Simulation summary

reconstructed SiO2 (α-cristobalite) (101) with NH2, after replacing 3.7 NH2 per nm² by F, cell area 1.63 nm² by r2SCAN+rVV10 (remark: from a provisional projection; the surface is metastable, as it has a lower form) => back-bond strength as mean ICOHP before modification, Si–O bonds that stay intact at surface Si bonding to 1 added F -8.88 eV, bond-averaged ICOHP for intact back bonds from surface Si with 1 added F to neighboring O, after modification -9.13 eV
α-MoO3(010) (initially bare) at a coverage of 5.4 HF/nm², cell area 1.29 nm² by r2SCAN+rVV10 (remark: a rebuilt layer, which a real surface needn't reach; from a provisional projection; the slab may be too thin) => back-bond strength as mean ICOHP before modification, Mo–O bonds that stay intact at surface Mo bonding to 1 added F -5.70 eV, bond-averaged ICOHP for intact back bonds from surface Mo with 1 added F to neighboring O, after modification -5.90 eV